Within DFT (r2SCAN), interstitial fluorine (F_i) in hexagonal TaB2 [P6/mmm, #191] (most stable site, F next to 1 B, F taken from HF with release of H2) (remark: not checked against measurements; the real crystal is probably full of vacancies, unlike this ideal one) is found to have a dissolution energy neglecting zero-point vibrations of 6.09 eV and a dissolution energy including zero-point vibrational energy of 6.06 eV. tetragonal (P42/nmc) ZrO2 with La on 9.38% of the cation sites and V on 9.38% of the cation sites (stress-free, one quasi-random Zr26La3V3O64 cell) was studied in r²SCAN+rVV10 (remark: the tetragonal cell is distorted, and is tetragonal only on average), where its mean BEC of La equals 4.34 e, its mean BEC of Zr equals 5.47 e, its mean BEC of V equals 4.92 e and its mean BEC of O equals -2.66 e. Within DFT (r2SCAN), a Zn atom (bonded to 4 O; 2.52 Å from the defect) at interstitial H (charge -1; as a hydroxyl; nearest metals Zn at 2.4 Å, Zn at 2.5 Å, Ga at 2.6 Å, Ga at 2.7 Å and Zn at 2.7 Å) in amorphous gallium zinc oxide with an atomic Ga:Zn ratio of 1:1 (remark: such values missed their lab check; a learned potential made the glass; metals trap two of the electrons; includes a lasting rearrangement of the glass) is found to have a ⁶⁷Zn quadrupolar coupling constant C_Q of -26.4 MHz and a ηQ of 0.53. The recoil ejection of F from the surface of fluorinated C-type In2O3(111) with 3.4 bridging F per nm² (kick along the outward normal to the F atom, which has 3 F-In bonds to the surface and lies 0.32 Å below the highest atom, 1.78 nm² cell at 0 K) was studied in r²SCAN molecular dynamics (remark: not checked against measurements), where its estimated outward translational energy of the desorbed F atom after a recoil of 6.236 eV equals 0.28 eV and its estimated outward translational energy of the desorbed F atom after a recoil of 8.371 eV equals 2.42 eV. A Ga atom (bonded to 4 O; 3.85 Å from the defect) at interstitial H (charge +1; as a hydroxyl; nearest metals Zn at 2.4 Å, In at 2.5 Å, Zn at 2.6 Å, Ga at 2.8 Å and Zn at 3.5 Å) in amorphous multicomponent oxide with In, Ga and Zn cations in a mole ratio of 1:3:2 was studied in DFT (r2SCAN) (remark: not checked against measurements; a learned potential made the glass; without the cell's charged background, about 0.2 eV higher per unit of positive charge; with the core hole its sign may differ), where its initial-state Ga 1s binding energy relative to the average for gallium in the defect-free film equals 0.12 eV and its defect-induced initial-state shift in the Ga 1s binding energy of the same atom equals 0.07 eV. Within LAK on r²SCAN geometries, an O atom (bonded to 1 In and 2 Ga; 3.79 Å from the defect) at interstitial H (charge +1; as a hydroxyl; nearest metals Zn at 2.3 Å, Zn at 2.5 Å, In at 2.6 Å, In at 2.8 Å and In at 2.8 Å) in amorphous multicomponent oxide with In, Ga and Zn cations in a mole ratio of 3:1:1 (remark: such values missed their lab check; a learned potential made the glass; includes a lasting rearrangement of the glass) is found to have a ¹⁷O C_Q of 5.10 MHz. A free-standing 1.18 nm thick (100) film of cubic Mo3Al [Pm-3n, #223] (9 atomic layers, both faces Al/Mo-terminated, 300 K, current along the less conductive in-plane <100> axis) was studied in PBEsol on rescaled r²SCAN geometries (remark: not checked against measurements), where its G_ball/W equals 8.95 G₀/nm, its specific ballistic conductance Gb/A equals 0.593 ×10¹⁵ S/m², its ratio of ballistic conductance per cross-sectional area to that of the bulk equals 1.07 and its bulk-normalized conductivity (CRTA, same τ as bulk) equals 0.735. Within DFT (r2SCAN), Re on Si's site in ZrSiO4 [I41/amd] is found to have a shortest Re–O bond length, q = 0 of 1.87 Å, an off-center displacement of Re (charge state 0) of 0.00 Å, a shortest Re–O bond length, q = -3 of 1.86 Å, an off-center displacement of Re (charge state -3) of 0.65 Å, a shortest Re–O bond length, q = -5 of 1.98 Å and an off-center displacement of Re (charge state -5) of 0.62 Å. Within PBEsol on r²SCAN+rVV10 geometries, a shorted capacitor of wurtzite AlN (0001) between Pt(111) electrodes (8 cation planes thick, fcc Pt strained to fit the film, abrupt single-domain model, with 1 N added for each outermost cation at its top interface, polarized toward the top interface) (remark: the same calculation in HSE06 missed its lab check; an electrode reconstructed) is found to have a Φn (P pointing away from the interface) of 2.93 eV, a Schottky barrier for electrons ΦBn (P toward the contact) of 1.87 eV, a hole SBH at the interface on the tail side of the polarization vector of 1.26 eV and a p-type Schottky barrier with polarisation pointing towards the interface of 2.32 eV. Within r²SCAN+rVV10, zinc blende Zn0.67Mg0.33O doped with Sc on 4.17% of cation sites, charge-compensated by cation vacancies on 2.08% of cation sites (stress-free, one quasi-random Zn29Mg16Sc2O48 cell) (remark: not checked against measurements) is found to have an a of 4.556 Å. Si3Ge:Pb (P-4m2, 4.17% of Si sites, [Pb] = 1.5×10²¹ cm⁻³) (ordered alloy, periodic array of neutral dopants, site beside 2 Si and 2 Ge, at the undoped r2SCAN lattice, site symmetry mm2, no spin-orbit coupling) was studied in DFT (r2SCAN) (remark: not checked against measurements; another form is close in energy, and other methods may prefer it), where its number of free carriers per dopant atom in the host bands equals 0.00. A Zn atom (bonded to 4 O; 2.50 Å from the defect) at an O vacancy (charge +2; the missing O was bonded to 2 In and 2 Zn; nearest metals In at 2.4 Å, In at 2.4 Å, Zn at 2.5 Å, Zn at 2.5 Å and Zn at 2.8 Å) in amorphous In-Zn oxide (In:Zn = 1:2) was studied in HSE06 on r²SCAN geometries (remark: such values missed their lab check; a learned potential made the glass; includes a lasting rearrangement of the glass), where its ⁶⁷Zn quadrupolar coupling constant C_Q equals -36.2 MHz. An O atom (bonded to 1 In and 3 Zn; 3.60 Å from the defect) at interstitial H (charge -1; as a hydroxyl; nearest metals Zn at 2.3 Å, Zn at 2.4 Å, Zn at 2.5 Å, In at 2.5 Å and Zn at 2.8 Å) in amorphous In-Ga-Zn oxide (In:Ga:Zn = 5:1:6) was studied in DFT (r2SCAN) (remark: not checked against measurements; a learned potential made the glass; it may ionize in a larger cell; metals trap two of the electrons, and in HSE06 such forms are almost never as stable as charge +1; without the cell's charged background, about 0.2 eV higher per unit of positive charge; with the core hole its sign may differ), where its initial-state O 1s binding energy relative to the average for oxygen in the defect-free film equals -0.55 eV and its defect-induced initial-state shift in the O 1s binding energy of the same atom equals -0.31 eV. An F atom (bonded to Si, and to Ir of the surface) of intact adsorbed SiMe3F on Ir(111)-(2×2) with 0.25 ML of O in fcc sites (coverage 0.98 per nm²) was studied in RPBE ΔSCF on r²SCAN+rVV10 geometries (remark: its lab check passed, but had no case like this), where its EB(F 1s) (EF = 0, calibrated to one experimental line) equals 685.42 eV. Within PBEsol at r²SCAN's lattice, the nitrogen–strontium complex (N_O–Sr_Hf) in polar orthorhombic HfO2 [Pca2_1, #29] (charge -1, at a 3-fold site of O, C1 symmetry) is found to have a N–O bond length at the defect of 1.533 Å. A Ga atom (bonded to 4 O; 3.72 Å from the defect) at an O vacancy holding one H (charge +1; as H on metal; the missing O was bonded to 4 Zn; nearest metals Zn at 1.6 Å, Zn at 2.0 Å, Zn at 2.1 Å, Zn at 2.9 Å and Zn at 3.5 Å) in amorphous gallium zinc oxide with an atomic Ga:Zn ratio of 1:5 was studied in LAK on r²SCAN geometries (remark: such values missed their lab check; a learned potential made the glass), where its ⁷¹Ga C_Q equals 7.8 MHz.